| crystal | system | functional | remark | result |
|---|---|---|---|---|
| amorphous SiO2 with 4.1 OH per nm² | reaction [C4H10O2Si]H* + RuO4 → [C4H10O2Si]ORuO2(OH)* at a full inhibitor layer of butyltrihydroxysilane (bound by Si(nBu)(OH)3 + H* → SiC4H11O2* + H2O; 2.8 per nm²), 1.45 nm² cell, gas at 10 Pa | transition-state theory on HSE06-D3(BJ)//r2SCAN+rVV10 | not checked against measurements; one patch of a glass that a learned potential made; the product can fall back, so it assumes a further step that takes 1 s; the slab has a lower form; with estimated vibrations | log10 of the net rate per site in s⁻¹, ignoring competing reactions (150 °C) -7.4; log10 of the net rate per site in s⁻¹, ignoring competing reactions (250 °C) -5.8; log10 of the net rate per site in s⁻¹, ignoring competing reactions (350 °C) -4.7 |
| bare W(110) | reaction Mo(cht)(CO)3 → Mo(cht)(CO)2* + CO* (Mo(cht)(CO)3 = tricarbonyl(cycloheptatriene)molybdenum) at a full inhibitor layer of acetylacetone (enol) (bound by Hacac → C5H7O2* + ½ H2; 2.7 per nm²), 1.48 nm² cell, gas at 10 Pa | transition-state theory on r2SCAN+rVV10 | not checked against measurements; from a constrained structure, not a true saddle; other bonds change too; the top may be a constrained point on the way into the layer; with estimated vibrations | log10 of the net rate per site in s⁻¹, ignoring competing reactions (150 °C) -17.6; log10 of the net rate per site in s⁻¹, ignoring competing reactions (250 °C) -15.1; log10 of the net rate per site in s⁻¹, ignoring competing reactions (350 °C) -13.4 |
| OH-terminated amorphous Al2O3 (7.2 OH nm⁻²) | reaction CHO2* + H2 → HCOOH + H* at a full inhibitor layer of HCOOH (bound by HCOOH + OH* → CHO2* + H2O; 4.5 per nm²), surface cell area 1.11 nm², p = 10 Pa | transition-state theory on HSE06-D3(BJ)//r2SCAN+rVV10 | r2SCAN+rVV10 missed its lab check on layers' densities and losses; one patch of a glass that a learned potential made; the loss may only thin the layer; the slab has a lower form | log10 of the net rate per site in s⁻¹, ignoring competing reactions (150 °C) -17.4; log10 of the net rate per site in s⁻¹, ignoring competing reactions (250 °C) -12.6; log10 of the net rate per site in s⁻¹, ignoring competing reactions (350 °C) -9.4; log10 of the net rate per site in s⁻¹, ignoring competing reactions (450 °C) -7.2 |
| amorphous Si3N4 with 4.3 NH2 and 4.3 NH per nm² | reaction N-[C3H7Cl2Si]* + MoCl5 → N-MoCl4* + [C3H7Cl2Si]Cl at a full inhibitor layer of trichloro(propyl)silane (bound by Si(nPr)Cl3 + H* → SiC3H7Cl2* + HCl; 2.6 per nm²), less one molecule per cell,, 1.16 nm² cell, gas at 10 Pa | transition-state theory on HSE06-D3(BJ)//r2SCAN+rVV10 | not checked against measurements; from a constrained structure, not a true saddle; its edge-sharing tetrahedra may be unusually reactive; one patch of a glass that a learned potential made; the separated products may be too high; the slab has a lower form; with estimated vibrations | log10 of the net rate per site in s⁻¹, ignoring competing reactions (250 °C) -18.6; log10 of the net rate per site in s⁻¹, ignoring competing reactions (400 °C) -14.9; log10 of the net rate per site in s⁻¹, ignoring competing reactions (550 °C) -12.5 |
| bare Cu(111) | reaction SiH3(NiPr2) → C6H16NSi* + H* (by C-H scission; SiH3(NiPr2) = (diisopropylamino)silane) at a full inhibitor layer of butanethiol (bound by BuSH → C4H9S* + ½ H2; 6.1 per nm²), 1.48 nm² cell, gas at 10 Pa | transition-state theory on optB88-vdW//r2SCAN+rVV10 | not checked against measurements; a surface atom is drawn up, over an unknown barrier; from a constrained structure, not a true saddle; the final products' energy is unknown; with estimated vibrations | log10 of the net rate per site in s⁻¹, ignoring competing reactions (150 °C) -50.0; log10 of the net rate per site in s⁻¹, ignoring competing reactions (250 °C) -40.7; log10 of the net rate per site in s⁻¹, ignoring competing reactions (350 °C) -34.3 |
| clean ruthenium (0001) surface | reaction [C4H9S]* + Ru(EtCp)(NC4H4) → EtCp* + [C4H9S]Ru(NC4H4) (Ru(EtCp)(NC4H4) = (ethylcyclopentadienyl)(pyrrolyl)ruthenium) at a full inhibitor layer of butanethiol (bound by BuSH → C4H9S* + ½ H2; 5.7 per nm²), less one molecule per cell,, surface cell area 1.57 nm², p = 10 Pa | transition-state theory on optB88-vdW//r2SCAN+rVV10 | not checked against measurements; an inhibitor lifts off the surface, over an unknown barrier; from a constrained structure, not a true saddle; includes a rearrangement of the surface; the final products' energy is unknown; the top may be a constrained point on the way into the layer; with estimated vibrations | log10 of the net rate per site in s⁻¹, ignoring competing reactions (150 °C) -25.3; log10 of the net rate per site in s⁻¹, ignoring competing reactions (250 °C) -20.7; log10 of the net rate per site in s⁻¹, ignoring competing reactions (350 °C) -17.5 |
| amorphous Si2N2O with 1.7 NH2, 3.4 OH and 3.4 NH per nm² | reaction O-[C3H9Si]* + MoO2Cl2 → O-MoOCl2(O[C3H9Si])* at a full inhibitor layer of (dimethylamino)trimethylsilane (bound by SiMe3(NMe2) + H* → SiC3H9* + C2H7N; 2.5 per nm²), less one molecule per cell,, 1.18 nm² cell, gas at 10 Pa | transition-state theory on optB88-vdW//r2SCAN+rVV10 | not checked against measurements; an unconfirmed saddle; its edge-sharing tetrahedra may be unusually reactive; one patch of a glass that a learned potential made; the product can fall back, so it assumes a further step that takes 1 s; the slab has a lower form; with estimated vibrations | log10 of the net rate per site in s⁻¹, ignoring competing reactions (250 °C) -12.5; log10 of the net rate per site in s⁻¹, ignoring competing reactions (400 °C) -12.2; log10 of the net rate per site in s⁻¹, ignoring competing reactions (550 °C) -12.7 |
| OH-terminated amorphous HfO2 (6.7 OH nm⁻²) | reaction O-H* + Hf(NMe2)4 → O-Hf(NMe2)3* + HNMe2 (Hf(NMe2)4 = tetrakis(dimethylamido)hafnium) at a full inhibitor layer of trimethoxy(phenyl)silane (bound by SiPh(OMe)3 + H* → SiC8H11O2* + CH4O; 2.5 per nm²), less one molecule per cell,, surface cell area 1.19 nm², p = 10 Pa | transition-state theory on optB88-vdW//r2SCAN+rVV10 | not checked against measurements; a higher saddle may lie on the way; a surface atom is drawn up, over an unknown barrier; an unconfirmed saddle; one patch of a glass that a learned potential made; the reference layer relaxed to a lower form; with estimated vibrations | log10 of the net rate per site in s⁻¹, ignoring competing reactions (150 °C) -1.4; log10 of the net rate per site in s⁻¹, ignoring competing reactions (250 °C) -2.1; log10 of the net rate per site in s⁻¹, ignoring competing reactions (350 °C) -2.5 |